Relaxed structures from a DFT study of the reaction H2O* → OH* + H* on Ru(10-15) precovered with 5.9 C2H5 per nm²

They can include metastable forms and reference structures, such as a clean host or a free molecule. Learned potentials proposed many of the starting structures, and made any amorphous part.

A slab (C16H40Ru80), relaxed in rev-vdW-DF2 with the first 40 atoms held:
136
Lattice="12.5651 0 0 -1.1695 10.7792 0 0 0 25" pbc="T T F"
Ru 6.883 0.747 6
Ru 6.591 3.442 6
Ru 6.299 6.136 6
Ru 6.006 8.831 6
Ru 0.308 0.034 6.134
Ru 0.016 2.728 6.134
Ru -0.276 5.423 6.134
Ru -0.569 8.118 6.134
Ru 4.544 1.856 6.803
Ru 4.252 4.551 6.803
Ru 3.96 7.246 6.803
Ru 3.667 9.941 6.803
Ru 10.535 1.143 6.937
Ru 10.242 3.838 6.937
Ru 9.95 6.533 6.937
Ru 9.657 9.227 6.937
Ru 2.498 0.271 7.607
Ru 2.205 2.966 7.607
Ru 1.913 5.661 7.607
Ru 1.621 8.355 7.607
Ru 8.196 2.252 7.741
Ru 7.903 4.947 7.741
Ru 7.611 7.642 7.741
Ru 7.318 10.337 7.741
Ru 0.159 1.381 8.411
Ru -0.134 4.075 8.411
Ru -0.426 6.77 8.411
Ru -0.718 9.465 8.411
Ru 6.149 0.667 8.544
Ru 5.857 3.362 8.544
Ru 5.564 6.057 8.544
Ru 5.272 8.752 8.544
Ru 10.385 2.49 9.214
Ru 10.092 5.185 9.214
Ru 9.8 7.88 9.214
Ru 9.508 10.574 9.214
Ru 3.81 1.777 9.348
Ru 3.518 4.471 9.348
Ru 3.225 7.166 9.348
Ru 2.933 9.861 9.348
Ru 8.334 0.887 10.02
Ru 8.047 3.607 10.007
Ru 7.75 6.295 10.012
Ru 7.485 8.991 10.007
Ru 1.771 0.186 10.106
Ru 1.482 2.894 10.11
Ru 1.169 5.584 10.11
Ru 0.898 8.275 10.121
Ru 5.987 2.001 10.796
Ru 5.689 4.725 10.801
Ru 5.419 7.386 10.793
Ru 5.11 10.087 10.763
Ru 11.983 1.32 10.945
Ru 11.674 4.005 10.928
Ru 11.381 6.673 10.926
Ru 11.108 9.378 10.936
Ru 3.938 0.424 11.614
Ru 3.314 5.815 11.598
Ru 9.623 2.386 11.718
Ru 3.651 3.153 11.651
Ru 9.361 5.12 11.692
Ru 9.065 7.787 11.719
Ru 3.056 8.509 11.664
Ru 8.777 10.48 11.707
Ru 1.624 1.55 12.298
Ru 1.278 4.21 12.321
Ru 0.959 6.939 12.331
Ru 0.704 9.613 12.316
Ru 7.576 0.883 12.488
Ru 7.246 3.508 12.453
Ru 6.982 6.178 12.471
Ru 6.715 8.896 12.457
Ru 11.617 5.307 13.138
Ru 11.036 10.769 13.089
Ru 12.008 2.582 13.16
Ru 11.338 8.097 13.166
Ru 5.239 1.967 13.327
Ru 4.781 7.396 13.282
Ru 4.392 10.023 13.289
Ru 4.956 4.639 13.395
H 9.69 2.335 13.758
C 8.591 2.074 13.975
H 8.174 3.103 14.231
H 7.036 8.993 14.286
H 2.232 10.382 14.477
H 3.86 1.244 14.627
H 1.866 5.742 14.614
C 5.948 8.661 14.615
C 4.298 0.197 14.744
H 8.552 5.131 14.747
H 3.761 7.04 14.814
C 4.019 5.905 14.905
H 5.489 9.692 14.863
H 12.23 0.336 15.027
C 12.188 1.483 15.004
H 6.088 2.411 14.96
C 10.708 4.953 15.005
C 5.587 3.448 15.136
H 9.223 0.368 15.17
H 10.688 3.868 15.205
H 2.602 4.233 15.161
H 9.32 6.649 15.193
C 8.629 1.287 15.295
C 2.648 5.325 15.273
C 11.436 8.388 15.265
H 1.752 1.742 15.407
H 6.508 4.022 15.353
C 9.357 5.564 15.367
H 11.222 1.679 15.501
H 7.62 0.991 15.617
H 11.526 5.369 15.634
H 11.206 7.377 15.631
H 1.024 8.235 15.585
H 10.585 9.031 15.56
H 0.421 9.901 15.591
H 4.703 5.888 15.765
C 0.782 1.955 15.883
H 6.791 7.099 15.878
C 0.176 8.871 15.891
H 0.727 3.041 16.05
C 6.259 8.056 15.992
H 9.078 1.884 16.111
C 3.526 10.722 16.196
H 3.808 2.785 16.258
H 2.377 5.568 16.318
C 4.77 3.29 16.419
H 9.106 5.378 16.43
H 3.626 9.641 16.378
H 5.647 0.419 16.476
H 5.334 7.871 16.557
H 6.893 8.73 16.595
H 3.924 0.316 16.894
H 0.772 1.462 16.874
H 4.557 4.263 16.882
H 0.125 8.851 16.997
H 5.331 2.701 17.165
